First-principles data

low-density a-InGaZnO₄ (ρ = 5.53 g/cm³), In atom (neighbours O at 2.09, 2.15, 2.21 and 2.32 Å; nearest metal Ga at 3.00 Å; 2.01 Å from the defect) with the most spin in its sphere at an O vacancy (charge +1; the missing O was bonded to 2 In and 1 Ga; nearest metals In at 2.0 Å, In at 2.2 Å, Ga at 2.8 Å, Zn at 3.8 Å and Zn at 4.0 Å) by HSE06 on r²SCAN geometries (remark: not checked against measurements; a learned potential made the glass; this method's Ga and In couplings were 30 to 70% too small in two measured radicals; the isotropic part lacks core polarization; this form is never the stable one in HSE06) -> isotropic part of the ¹¹⁵In hyperfine tensor 3814 MHz, ¹¹⁵In HFCC (smallest-magnitude principal component) 3726 MHz, A_mid(¹¹⁵In) (hyperfine principal value of intermediate magnitude) 3731 MHz, ¹¹⁵In hyperfine interaction along the principal axis of strongest coupling 3986 MHz
amorphous In-Ga-Zn-O (In:Ga:Zn = 2:2:1), O atom (bonded to 4 In; 3.94 Å from the defect) at interstitial H (charge -1; as a hydroxyl; nearest metals Ga at 2.6 Å, In at 2.6 Å, Ga at 2.6 Å, In at 2.7 Å and Ga at 3.1 Å) by HSE06 on r²SCAN geometries (remark: such values missed their lab check; a learned potential made the glass; it may ionize in a larger cell; metals trap two of the electrons, and in HSE06 such forms are almost never as stable as charge +1; the sign means little, as η is near 1) -> electric quadrupole coupling constant C_Q of the O-17 nucleus 2.20 MHz
SiO₂(101) (α-cristobalite, single SiOH: 4.9 nm⁻²), intact adsorbed ZnCl2, surface coverage 0.61 nm⁻² by r²SCAN on r²SCAN+rVV10 geometries -> vacuum level with the adsorbate relative to that of the adsorbate-free surface 0.59 eV
tetragonal P42/nmc ZrO₂ with Sr substituting 9.38% of the cation sites and charge-compensating vacancies on 4.69% of the O sites, no applied stress, one SQS realization with cell contents Zr₂₉Sr₃O₆₁ by PBEsol (remark: the same calculation in r2SCAN+rVV10 missed its lab check; the tetragonal cell is distorted, and is tetragonal only on average; nearer to cubic than to tetragonal) -> energy difference from the polar Pca2_1 phase, E − E(Pca2_1) -73.2 meV per formula unit
tantalum monoarsenide (I4₁md, tetragonal), isolated 1.72 nm thick (100) slab, 10 monolayers by r2SCAN -> optimized spacing between layers 1 and 2, counted from the top surface 1.686 Å, optimized spacing between layers 2 and 3, counted from the top surface 1.765 Å, optimized spacing between layers 3 and 4, counted from the top surface 1.711 Å
amorphous In-Ga-Zn oxide (In:Ga:Zn = 3:2:1), O atom (neighbours Zn at 2.02 Å (which has 4 O), In at 2.20 Å (5 O), In at 2.26 Å (4 O), In at 2.28 Å (6 O); 2.2 Å from the defect) at an O vacancy (charge +1; the missing O was bonded to 3 In and 1 Ga; nearest metals In at 1.6 Å, Ga at 2.0 Å, In at 2.5 Å, In at 2.7 Å and Zn at 3.3 Å) by LAK on r²SCAN geometries (remark: a learned potential made the glass; it may ionize in a larger cell; this form is never the stable one in HSE06) -> integrated s spin density within the atom's PAW sphere 0.010 electrons, p-orbital spin population in the atom's PAW sphere 0.021 electrons
diffusion of the pair of substitutional As and a vacancy on Si sites along the Σ5 (210)[001] symmetric tilt grain boundary in diamond-cubic Si, defect charge 0 by PBEsol (remark: not checked against measurements) -> migration energy barrier in the [001] direction 1.49 eV, migration energy barrier in the [1-20] direction 1.49 eV, excess migration barrier over bulk for the easiest direction 0.52 eV, migration barrier in the easiest direction minus the bulk's, plus the segregation energy -0.46 eV
clean Co(0001), MoCl5 adsorbed on a full inhibitor layer of acetic acid (bound by AcOH → C2H3O2* + ½ H2; 6.8 per nm²), slab cell with a surface area of 1.47 nm² by transition-state theory on rev-vdW-DF2//r²SCAN+rVV10 (remark: not checked against measurements; each molecule is taken to wait as the bound ion; the adsorbed precursor is ionized, so this holds only at about one per cell; with estimated vibrations) -> activation energy for molecular desorption from the Arrhenius equation at 400 °C 1.18 eV, log10 of the rate constant for non-dissociative desorption in s⁻¹ at 250 °C 5.4, log10 of the rate constant for non-dissociative desorption in s⁻¹ at 400 °C 8.0, log10 of the rate constant for non-dissociative desorption in s⁻¹ at 550 °C 9.6
crystalline germanium (Fd-3m) with 6.8×10²⁰ cm⁻³ of bismuth impurities occupying 1.56% of the lattice sites, periodic neutral impurities, r2SCAN lattice of the undoped host, spin-orbit coupling neglected, conduction band minimum taken at the L point by HSE06 on r²SCAN geometries (remark: not checked against measurements) -> height of the zone-center valley above the bottom of the conduction band in the pure host -0.042 eV, dopant-induced change in the offset of the zone-center conduction valley from the band edge 0.028 eV, energy separation of the Δ valley at 0.81 ΓX from the conduction band edge in the undoped material 0.322 eV, Δ(E_valley − E_c), doped minus undoped, for the CB valley at 0.81 of Γ→X 0.006 eV
Mo((CH3)3CN)(N(CH3)2)2 adsorbed on Si-terminated hexagonal MoSi2(10-11) by RPBE//rev-vdW-DF2 (remark: the same calculation in rev-vdW-DF2 missed its lab check) -> E_form using solid Mo and CH₄, NH₃ and H₂ gases as references 8.83 eV
N solute at the Σ5(310)[001] STGB in fcc Ir, minimum-energy interstitial configuration, one solute per 0.94 nm² by r2SCAN (remark: this method missed its lab check) -> segregation energy relative to an interstitial site in bulk Ir (negative = favorable segregation) -1.53 eV
OH-terminated amorphous HfO₂ (6.7 OH nm⁻²), reaction HfCp2Cl2 → Hf(C5H5)2Cl* + Cl* (HfCp2Cl2 = dichlorobis(cyclopentadienyl)hafnium), 1.19 nm² supercell, gas pressure 10 Pa by transition-state theory on rev-vdW-DF2//r²SCAN+rVV10 (remark: this method missed its lab check on sticking probabilities; a lower path may exist; one patch of a glass that a learned potential made; the product can fall back, so it assumes a further step that takes 1 s) -> log10(net TOF / s⁻¹) at 150 °C, without competing reactions -2.8, log10(net TOF / s⁻¹) at 250 °C, without competing reactions -5.1, log10(net TOF / s⁻¹) at 350 °C, without competing reactions -6.7, log10(net TOF / s⁻¹) at 450 °C, without competing reactions -7.8
AlN(0001) slab with a mixed top termination of 75% Al–NH₂ and 25% Al–NH₃, C atom (in C4HF5; bonded to H and 2 C) of reacted hexafluorobutadiene (split into C4HF5 (with H from the slab, on N) and F (with no bond to the surface)), surface coverage 1.00 nm⁻² by r²SCAN on r²SCAN+rVV10 geometries (remark: the slab has an unscreened polarization field; other products may be lower) -> ground-state Bader charge of C 0.24 e, final-state partial charge on C from Bader analysis, including the charge of the core hole -1.20 e, Bader electrons gained by the adsorbate upon core-hole creation (overestimates the charge transfer) 0.28
LuPt2Si (Pnma), r2SCAN structure, axes c < b < a by HSE06 + Boltzmann transport with a constant relaxation time (remark: the same calculation in r2SCAN missed its lab check on Hall coefficients for a constant mean free path) -> weak-field ordinary Hall coefficient at 295 K with the magnetic field along the a axis -3.73 ×10⁻¹⁰ m³/C, ordinary R_H (B ∥ b, B → 0, 295 K) -2.30 ×10⁻¹⁰ m³/C, weak-field ordinary Hall constant at 295 K for a c-axis field (positive if hole-like) -1.86 ×10⁻¹⁰ m³/C, 295 K ordinary Hall coeff. (low field, avg. over directions, − for electrons, + for holes) -2.63 ×10⁻¹⁰ m³/C
fluorinated (-111) surface of monoclinic ZrO₂ with 18.0 F atoms per nm², reaction ZrH* + F* + H2(g) → ZrH2* + HF(g) at a top Zr atom (originally bonded to already come out onto the surface, 6.4 Å from its site, and has 6 F), 1.33 nm² cell of a rebuilt version of the surface by ωB97M-V//r²SCAN+rVV10 (remark: not checked against measurements; includes a rearrangement of the surface; the surface has many rebuilt forms, and lower ones may exist; the surface is metastable, as it has a lower form) -> ΔE_rxn for the ligand-uptake step 1.88 eV
free-standing wurtzite (P6_3mc) ZnO(10-10) slab with 6 cation layers, cell: 2×1, cell area: 34 Å², HCl uptake: 2 per face per cell by r²SCAN+rVV10 (remark: not checked against measurements) -> avg. bond length of surface Cl (CN = 2) 2.41 Å, average Bader charge of surface Cl_2c -0.64 e, avg. bond length of surface O (CN = 4) 2.00 Å, average Bader charge of surface O_4c -1.26 e, mean bond distance from surface OH to its 3 neighbouring cations 2.04 Å, mean Bader charge of surface μ_3-OH -0.65 e
SiF₃CH₃* → SiF₂CH₃* + F* on the Si-terminated TaSi₂(10-12) surface by rev-vdW-DF2 -> stretched Si-F bond length in the TS geometry (bond breaking) 1.79 Å, imaginary frequency of the transition state (magnitude, rigid slab) 88 cm⁻¹, Q_ads^TS (Bader, net) -0.33 e, zero-point vibrational energy correction to the forward reaction barrier -0.03 eV
NEt3 adsorbed on bare Ru(0001), coverage 0.99 per nm², intact by r²SCAN+rVV10 -> Bader charge on the adsorbate (net, positive for electron loss) 0.06 e, adsorption-induced work function change -1.67 eV
anatase polymorph of TiO₂ with 1 O-site vacancy and substitution of 1 Ti by Ca per 8 formula units, lowest in energy of the configurations sampled, Cm structure relaxed to zero stress, undistorted anatase axes a ≤ b by LDA (remark: not checked against measurements; the anatase cell is probably only metastable; the cell is polar, so this may be a frozen ferroelectric's response; includes local shifts around the defects) -> P_ionic from formal oxidation states 3.8 μC/cm2
(Li, Y)-codoped w-ZnO with Li on 16.7% and Y on 16.7% of cation sites, no applied stress, one SQS realization with cell contents Zn₃₂Li₈Y₈O₄₈ by PBEsol (remark: not checked against measurements) -> k_t^2 12.2 %
[VO₂(O₂)(OH)]2− in water, roughly trigonal bipyramidal, singlet, ligand bound by 2 O; ligand, in any protonation state: peroxide by ωB97M-V/SMD//B3LYP-D4 with 12 explicit outer waters -> net intrinsic atomic orbital charge of the outer-sphere water molecules -0.51 e
the reaction CH2CHCH2O* + O* → CH2CHCHO* + OH* on Rh(111) by rev-vdW-DF2 -> stretched C-H bond length in the TS geometry (bond breaking) 1.49 Å, forming H-O bond distance at the TS 1.41 Å, imaginary frequency of the transition state (magnitude, rigid slab) 1375 cm⁻¹, Q_ads^TS (Bader, net) -0.97 e, zero-point vibrational energy correction to the forward reaction barrier -0.19 eV
AlCl₃ on bare C-type (bixbyite) In₂O₃(111), adsorbed without dissociation, 0.56/nm² by ωB97M-V//r²SCAN+rVV10 (remark: not checked against measurements; counts from the monomer, though the vapour can be largely dimers) -> adsorption energy (negative if bound) -3.45 eV
w-BN with a 180° domain wall on (10-10), IDB* running along the zigzag direction by r²SCAN+rVV10 (remark: not checked against measurements; small changes of the gap are unreliable) -> computed energy band gap (of a single domain, on the supercell's k-mesh) 5.88 eV, computed energy band gap (with the walls, on the supercell's k-mesh) 5.81 eV, VBM position relative to the single-domain VBM 0.00 eV, CBO relative to a single domain -0.07 eV
gaseous MoCp(CO)3⁺, cation of: tricarbonyl(cyclopentadienyl)molybdenum by ωB97M-V//ωB97X-D3(BJ) -> GS spin multiplicity 1
Ni(CH₂CHCH₂)(CH₂CHCH)* on Si-terminated NiSi₂(111) by optB88-vdW//rev-vdW-DF2 (remark: the same calculation in rev-vdW-DF2 missed its lab check) -> E_form (ref. Ni(s), CH₄(g), H₂(g)) 4.75 eV
unmodified β-Ga₂O₃(010) surface, ligand transfer O* + SF4 → O-SF3* + F*, which hands F to a top Ga atom (originally bonded to 3 O), A = 1.37 nm² per surface cell by r²SCAN+rVV10 (remark: the surface is metastable, as it has a lower form) -> ZPVE correction to ΔE_rxn (product relative to separated reactants) 0.03 eV
Sc-doped polar orthorhombic Hf₀.₅Zr₀.₅O₂ (Pca2₁) with Sc on 6.25% of cation sites and charge-compensating vacancies on 1.56% of O sites, stress-free, one Hf₁₅Zr₁₅Sc₂O₆₃ SQS, monodomain, 1 = long axis, 3 = polarization direction with fluorite as the nonpolar reference by r²SCAN+rVV10 (remark: not checked against measurements) -> elastic stiffness C11 380 GPa, elastic stiffness C22 394 GPa, elastic stiffness C33 392 GPa, elastic stiffness C23 131 GPa, elastic stiffness C13 116 GPa, elastic stiffness C12 151 GPa
CH3N(CH)NH adsorbed on Pt(111) by rev-vdW-DF2 -> shortest interfacial C–Pt bond, adsorbate C to surface Pt 1.93 Å, shortest interfacial N–Pt bond, adsorbate N to surface Pt 2.13 Å, maximum C–H bond distance in the adsorbate 1.10 Å, maximum C–N bond distance in the adsorbate 1.46 Å, intra-adsorbate N–N bond length 1.40 Å, d(N–H) in the adsorbate 1.02 Å
Cl at the Cu/TiN coincidence phase boundary with (111) planes facing each other and N-terminated TiN, 0.66 nm² of interface per solute atom, surface cell ratio 4:3, relative rotation 30°, residual TiN strain -2.4% / -2.4% by r2SCAN (remark: not checked against measurements; an idealized interface, with no sites tried inside the TiN) -> impurity segregation energy from substitutional solution in bulk copper, energetically most favourable site (negative if bound) -0.45 eV
the reaction CH3O* → CH3* + O* on Al/Sc-terminated Al3Sc(111) by r²SCAN+rVV10//rev-vdW-DF2 (remark: not checked against measurements) -> surface reaction energy ΔE, each adsorbate in its own cell -1.42 eV
reaction Ta((CH3)3CN)(N(CH3)2)2N* → Ta((CH3)3CN)(N(CH3)2)2* + N* on N-terminated ε-TaN(10-11) by harmonic transition-state theory on r²SCAN+rVV10//rev-vdW-DF2 (remark: the same calculation in rev-vdW-DF2 missed its lab check on barriers; no saddle was found on the path) -> lg(k_fwd/s⁻¹) at 200 °C 5.0, lg(k_fwd/s⁻¹) at 300 °C 6.2, lg(k_fwd/s⁻¹) at 400 °C 7.1, log10(k_rev/s⁻¹) at 300 °C, per site at unit coverages 4.4